Within r2SCAN, an O atom (bonded to 2 In and 2 Zn; 3.18 Å from the defect) at an O vacancy (charge 0; the missing O was bonded to 1 In and 3 Zn; nearest metals In at 1.7 Å, Zn at 1.7 Å, Zn at 1.7 Å, Zn at 2.6 Å and Zn at 3.3 Å) in a-In-Zn-O (cation ratio In:Zn = 1:1) (remark: not checked against measurements; a learned potential made the glass; with the core hole its sign may differ) is found to have an initial-state O 1s core-level binding energy shift relative to the O average in the defect-free film of -0.07 eV and an O 1s binding energy shift in the initial-state approximation, relative to the same atom without the defect of 0.00 eV. Within a collision-limit estimate on ωB97M-V//PBE0-D3(BJ), the gas-phase reaction Ta(NEt)(OtBu)3 → Ta(NEt)(OtBu)2 + OtBu (remark: not checked against measurements) is found to have an upper-limit estimate of log10(k∞ / s⁻¹) at T = 200 °C of -32.5, an upper-limit estimate of log10(k∞ / s⁻¹) at T = 300 °C of -23.1 and an upper-limit estimate of log10(k∞ / s⁻¹) at T = 400 °C of -16.5.